formula	symmetry	system	method	result
Pd3Ni2Co11	#221	double counting: fixed, bands: pbesol, kelvin: 600	PBEsol+DMFT at 600 K with a fixed double counting	minimum of the magnetic-ion character at the VBM and at the CBM (DMFT, 0 if gapless or if the gap is set by a wide band) 0.00 %; DMFT lasting moment m averaged over the Co sites 1.52 Bohr magnetons
FeNbSi	#62	double counting: fixed, kelvin: 600	r2SCAN+DMFT at 600 K with a fixed double counting	minimum of the magnetic-ion character at the VBM and at the CBM (DMFT, 0 if gapless or if the gap is set by a wide band) 0.00 %